1. AlN (101̄0) face with all top aluminum sites singly occupied by NH₂ and all top nitrogen sites singly occupied by hydrogen, Ga atom (bonded to 3 C, and to N of the surface) of intact adsorbed GaMe3, θ = 1.08 nm⁻²: HSE06 ΔSCF on r²SCAN+rVV10 geometries (remark: not checked against measurements) Ga 2p3/2 binding energy shift relative to Ga bonded to 3 C in gas-phase trimethylgallium -2.94 eV
2. clean Pd(111) surface, Ga atom (in C2H5Ga; bonded to C, and to 3 Pd of the surface) of reacted GaEt3 (split into C2H5Ga (on Pd) and 2 × C2H5 (on Pd)), θ = 0.95 nm⁻²: RPBE ΔSCF on r²SCAN+rVV10 geometries (remark: not checked against measurements; other products may be lower) ΔBE(Ga 2p3/2) + Φ(adsorbate-free surface), relative to Ga coordinated to 3 C in gaseous GaEt3 -1.32 eV
3. clean (101̄0) surface of GaN, surface Ga atom (bonded to 3 N, and to Cl of the adsorbate; 0.1 Å below the adsorbate-free surface's top heavy atom; one of 2 alike) beside intact adsorbed ZrCl4, θ = 1.01 nm⁻²: HSE06 ΔSCF on r²SCAN+rVV10 geometries (remark: its lab check passed, but had no case like this) Ga 2p3/2 core-level shift with respect to the substrate line 1.05 eV
4. bare W(110), Ga atom (in C2H6Ga; bonded to 2 C, and to 4 W of the surface) of the adsorbed product of the step GaMe3 → GaMe2* + Me*, coverage 0.88 per nm²: PBEsol ΔSCF on r²SCAN+rVV10 geometries (remark: not checked against measurements; the product may have lower forms) work-function-corrected Ga 2p3/2 core-level shift relative to Ga bonded to 3 C in gaseous GaMe3 (adsorbate-free surface Φ added) -2.06 eV
5. am-InGaZnO₄ with a surface OH concentration of 6.9 per nm², surface Ga atom (bonded to 3 O, and to N of the adsorbate; 1.1 Å below the adsorbate-free surface's top heavy atom) beside the adsorbed product of the step O-Hf(NEtMe)3* + H2O → O-Hf(NEtMe)2(OH)* + HNEtMe (earlier: Hf(NEtMe)4 binds at O-H and loses NEtMe as HNEtMe), θ = 0.86 nm⁻²: r²SCAN ΔSCF on r²SCAN+rVV10 geometries (remark: its lab check passed, but had no case like this; one small patch, and a learned potential made the glass; the surface is metastable, as it has a lower form; the product may have lower forms) Ga 2p3/2 core-level shift with respect to the substrate line 0.19 eV, Ga 2p3/2 BE shift from the substrate line (initial-state part only) 0.03 eV, final-state relaxation term in BE(Ga 2p3/2) − BE(substrate Ga 2p3/2) 0.16 eV
6. hydroxylated β-Ga2O3(010), with 5.8 terminal OH and 5.8 bridging OH per nm², Ga atom (in C4H10GaO; bonded to O and C, and to 2 O of the surface) of the adsorbed product of the step O-GaEt2* + N2O → O-GaEt(OEt)* + N2 (earlier: GaEt3 binds at O-H and loses Et as C2H6), coverage 0.73 per nm²: PBEsol ΔSCF on r²SCAN+rVV10 geometries (remark: not checked against measurements; the product may have lower forms) Ga 2p3/2 XPS binding-energy shift referenced to Ga bonded to 3 C in gaseous Ga(C2H5)3 0.03 eV
7. clean (110) surface of GaAs, surface Ga atom (bonded to 3 As, and to C of the adsorbate; 0.3 Å below the adsorbate-free surface's top heavy atom) beside intact adsorbed AlMe3, θ = 0.74 nm⁻²: PBEsol ΔSCF on r²SCAN+rVV10 geometries (remark: its lab check passed, but had no case like this) Ga 2p3/2 core-level shift with respect to the substrate line -0.33 eV